Task: estimate the LDA result for a sheet of Ga2SeS in R3m (4 layers).
Answer: harmonic average of the effective mass of holes over crystal directions 3.789 m_0